DFT results

crystal	symmetry	system	theory	result	expt.
hexagonal Ti₂ZrRuN₄	P6̄m2, No. 187	under an applied pressure of 6 GPa	HSE12	calculated E_gap 0.00 eV	-
monoclinic PtNb₂Se₆	C2/m, No. 12	(010) biaxial strain, ε_∥ = +1.6%, ε_⊥ = 0	r2SCAN+D3(BJ)	mean nearest-neighbour (NN) spacing 2.532 Å; shortest Se–neighbor distance in the first coordination shell 2.457 Å; distance from selenium to the furthest atom in its first coordination sphere 2.764 Å	-
tetragonal Li₂BrI	P4/mmm, No. 123	-	PET-OMat-S (machine-learned potential)	elastic modulus C44 16.21 GPa; ν_VRH 0.232; longitudinal acoustic velocity (polycrystalline average) 3.254 km s⁻¹; speed of sound (shear waves, polycrystal) 1.921 km s⁻¹; θ_D from elastic constants 218.9 K	-
rock salt tantalum carbide	Fm3̄m, No. 225	-	LAK	formation energy -0.66 eV per atom	formation enthalpy -0.736 eV/atom (298 K)